Simulation summary

Q: What does r2SCAN give for BaSc(BO3)2 (R-3)?
A: The elastic tensor component C15 is -7.7 GPa.

Q: What does r2SCAN+rVV10 give for rubidium silver niobium sulfide (Rb₂AgNbS₄) (Fddd, orthorhombic)?
A: The elastic tensor component C11 is 69.6 GPa, the elastic tensor component C12 is 12.1 GPa, the elastic tensor component C13 is 10.2 GPa, the elastic tensor component C22 is 28.9 GPa, the elastic tensor component C23 is 11.3 GPa and the elastic tensor component C33 is 30.6 GPa.

Task: estimate the r2SCAN+rVV10 result for EuBi2 (Cmcm).
Answer: elastic tensor component C44 25.9 GPa, elastic tensor component C55 37.3 GPa and elastic tensor component C66 22.5 GPa

Q: What does r2SCAN+rVV10 give for WO(P₂O₇) (C2/m, monoclinic)?
A: The elastic tensor component C44 is 73.2 GPa, the elastic tensor component C55 is 42.7 GPa, the elastic tensor component C66 is 25.0 GPa, the elastic tensor component C15 is -14.6 GPa, the elastic tensor component C25 is -23.3 GPa and the elastic tensor component C35 is -47.5 GPa.

Task: estimate the r2SCAN+U result for lanthanum zinc vanadium oxide (La₂ZnVO₆) (P2₁/c, monoclinic).
Answer: elastic tensor component C44 81.0 GPa, elastic tensor component C55 77.7 GPa, elastic tensor component C66 58.2 GPa, elastic tensor component C15 -9.0 GPa, elastic tensor component C25 0.5 GPa and elastic tensor component C35 -2.0 GPa

Q: What does r2SCAN+rVV10 give for palladium rhodium telluride (PdRhTe₄) (P2/m, monoclinic)?
A: The elastic tensor component C44 is 31.3 GPa, the elastic tensor component C55 is 27.0 GPa, the elastic tensor component C66 is 23.7 GPa, the elastic tensor component C15 is 4.4 GPa, the elastic tensor component C25 is -6.9 GPa and the elastic tensor component C35 is 19.5 GPa.

Task: estimate the r2SCAN result for intermetallic HfMn₂Ga₄ (I4/mmm, tetragonal).
Answer: elastic tensor component C11 199 GPa, elastic tensor component C12 95.3 GPa, elastic tensor component C13 28.0 GPa, elastic tensor component C33 200 GPa, elastic tensor component C44 49.8 GPa and elastic tensor component C66 94.0 GPa

Q: What does r2SCAN+rVV10 give for AgC₃N₂H₆S (P-1, triclinic)?
A: The elastic tensor component C24 is -5.4 GPa, the elastic tensor component C25 is -1.9 GPa, the elastic tensor component C26 is -2.9 GPa, the elastic tensor component C34 is 0.2 GPa, the elastic tensor component C35 is 0.8 GPa and the elastic tensor component C36 is -1.3 GPa.

Task: estimate the r2SCAN result for BaMo₂O₄(PO₄)₂ (P2₁/c, monoclinic).
Answer: elastic tensor component C46 -0.3 GPa

Task: estimate the r2SCAN result for Hf₂ON₂ (P1, triclinic).
Answer: elastic tensor component C11 382 GPa, elastic tensor component C12 150 GPa, elastic tensor component C13 152 GPa, elastic tensor component C22 371 GPa, elastic tensor component C23 153 GPa and elastic tensor component C33 372 GPa

Q: What does r2SCAN give for nickel germanide (Ni₅Ge₂) (P6₃cm, hexagonal)?
A: The elastic tensor component C11 is 276 GPa, the elastic tensor component C12 is 189 GPa, the elastic tensor component C13 is 136 GPa, the elastic tensor component C33 is 296 GPa and the elastic tensor component C44 is 41.2 GPa.

Task: estimate the r2SCAN+rVV10 result for C₂H₇CeO₈S (P-1, triclinic).
Answer: elastic tensor component C45 0.8 GPa, elastic tensor component C46 4.4 GPa and elastic tensor component C56 -0.9 GPa

Task: estimate the r2SCAN result for intermetallic WPd₆In (P4/mmm, tetragonal).
Answer: elastic tensor component C11 272 GPa, elastic tensor component C12 154 GPa, elastic tensor component C13 149 GPa, elastic tensor component C33 260 GPa, elastic tensor component C44 85.5 GPa and elastic tensor component C66 105 GPa

Task: estimate the r2SCAN result for TiNbRu (Cmcm).
Answer: elastic tensor component C11 387 GPa, elastic tensor component C12 114 GPa, elastic tensor component C13 122 GPa, elastic tensor component C22 336 GPa, elastic tensor component C23 156 GPa and elastic tensor component C33 354 GPa

Task: estimate the r2SCAN result for intermetallic TiPt₂Zn₃ (C2/m, monoclinic).
Answer: elastic tensor component C44 85.7 GPa, elastic tensor component C55 50.7 GPa, elastic tensor component C66 70.6 GPa, elastic tensor component C15 -12.9 GPa, elastic tensor component C25 9.5 GPa and elastic tensor component C35 18.8 GPa

Q: What does r2SCAN+rVV10 give for La4SnSbSe2 (P2/m)?
A: The elastic tensor component C44 is 49.9 GPa, the elastic tensor component C55 is 50.1 GPa, the elastic tensor component C66 is 37.6 GPa, the elastic tensor component C15 is -22.6 GPa, the elastic tensor component C25 is 18.9 GPa and the elastic tensor component C35 is 0.9 GPa.

Task: estimate the r2SCAN+rVV10 result for PbSn3Te4 (Cmmm).
Answer: elastic tensor component C11 85.3 GPa, elastic tensor component C12 2.5 GPa, elastic tensor component C13 49.6 GPa, elastic tensor component C22 132 GPa, elastic tensor component C23 2.4 GPa and elastic tensor component C33 84.8 GPa

Task: estimate the r2SCAN result for intermetallic HfCoRuAl (F-43m, cubic).
Answer: elastic tensor component C11 373 GPa, elastic tensor component C12 119 GPa and elastic tensor component C44 115 GPa

Q: What does r2SCAN+rVV10 give for cadmium zinc selenide (Cd₂ZnSe₃) (Imm2, orthorhombic)?
A: The elastic tensor component C11 is 85.7 GPa, the elastic tensor component C12 is 34.2 GPa, the elastic tensor component C13 is 50.1 GPa, the elastic tensor component C22 is 90.1 GPa, the elastic tensor component C23 is 52.2 GPa and the elastic tensor component C33 is 73.7 GPa.

Q: What does r2SCAN give for intermetallic La₈PtSn₂ (C2/m, monoclinic)?
A: The elastic tensor component C11 is 54.7 GPa, the elastic tensor component C12 is 31.0 GPa, the elastic tensor component C13 is 27.3 GPa, the elastic tensor component C22 is 68.0 GPa, the elastic tensor component C23 is 44.1 GPa and the elastic tensor component C33 is 53.3 GPa.

Task: estimate the r2SCAN+rVV10 result for NiV2Se4S2 (C2/m).
Answer: elastic tensor component C46 -2.2 GPa

Task: estimate the r2SCAN result for intermetallic Ba₂NiRhZn₆ (R-3m, rhombohedral).
Answer: elastic tensor component C11 96.7 GPa, elastic tensor component C12 36.9 GPa, elastic tensor component C13 47.1 GPa, elastic tensor component C33 73.0 GPa, elastic tensor component C44 37.6 GPa and elastic tensor component C14 -24.0 GPa

Q: What does r2SCAN give for intermetallic Ba₂MgAg₄Zn₃ (P-4m2, tetragonal)?
A: The elastic tensor component C11 is 67.6 GPa, the elastic tensor component C12 is 30.1 GPa, the elastic tensor component C13 is 44.5 GPa, the elastic tensor component C33 is 50.2 GPa, the elastic tensor component C44 is 15.4 GPa and the elastic tensor component C66 is 5.5 GPa.

Q: What does r2SCAN give for YbHCl (P4/nmm, tetragonal)?
A: The elastic tensor component C11 is 105 GPa, the elastic tensor component C12 is 29.5 GPa, the elastic tensor component C13 is 37.8 GPa, the elastic tensor component C33 is 50.0 GPa, the elastic tensor component C44 is 41.0 GPa and the elastic tensor component C66 is 43.1 GPa.

Q: What does r2SCAN+U give for CaNi₂(AsO₄)₂ (R-3, rhombohedral)?
A: The elastic tensor component C11 is 192 GPa, the elastic tensor component C12 is 92.5 GPa, the elastic tensor component C13 is 50.1 GPa, the elastic tensor component C33 is 84.8 GPa, the elastic tensor component C44 is 39.5 GPa and the elastic tensor component C14 is -2.9 GPa.

Q: What does r2SCAN give for ScAsSe (I4/mmm, tetragonal)?
A: The elastic tensor component C11 is 175 GPa, the elastic tensor component C12 is 71.2 GPa, the elastic tensor component C13 is 42.7 GPa, the elastic tensor component C33 is 154 GPa, the elastic tensor component C44 is 38.2 GPa and the elastic tensor component C66 is 87.7 GPa.

Q: What does r2SCAN give for lanthanum iridium silver arsenide (La₂Ir₃AgAs₄) (P-4m2, tetragonal)?
A: The elastic tensor component C11 is 206 GPa, the elastic tensor component C12 is 95.9 GPa, the elastic tensor component C13 is 112 GPa, the elastic tensor component C33 is 209 GPa, the elastic tensor component C44 is 54.9 GPa and the elastic tensor component C66 is 38.4 GPa.

Task: estimate the r2SCAN+rVV10 result for C13H13NO2 (P21).
Answer: elastic tensor component C11 20.7 GPa, elastic tensor component C12 8.8 GPa, elastic tensor component C13 14.4 GPa, elastic tensor component C22 15.3 GPa, elastic tensor component C23 9.0 GPa and elastic tensor component C33 20.6 GPa

Task: estimate the r2SCAN+rVV10 result for C₂₄H₁₆Cu₂FeI₄N₈ (P-1, triclinic).
Answer: elastic tensor component C11 36.2 GPa, elastic tensor component C12 15.3 GPa, elastic tensor component C13 14.4 GPa, elastic tensor component C22 36.6 GPa, elastic tensor component C23 14.3 GPa and elastic tensor component C33 40.8 GPa

Q: What does r2SCAN give for praseodymium rhodium carbide (PrRh₃C) (Pm-3m, cubic)?
A: The elastic tensor component C11 is 284 GPa, the elastic tensor component C12 is 156 GPa and the elastic tensor component C44 is 70.5 GPa.

Task: estimate the r2SCAN result for rubidium sodium nickel arsenide (RbNaNiAs₂) (Cmcm, orthorhombic).
Answer: elastic tensor component C11 51.8 GPa, elastic tensor component C12 13.0 GPa, elastic tensor component C13 12.9 GPa, elastic tensor component C22 53.3 GPa, elastic tensor component C23 25.3 GPa and elastic tensor component C33 51.4 GPa

Q: What does r2SCAN give for Er2Mo3Si4 (P21/c)?
A: The elastic tensor component C44 is 105 GPa, the elastic tensor component C55 is 103 GPa, the elastic tensor component C66 is 127 GPa, the elastic tensor component C15 is 0.1 GPa, the elastic tensor component C25 is -10.4 GPa and the elastic tensor component C35 is 6.9 GPa.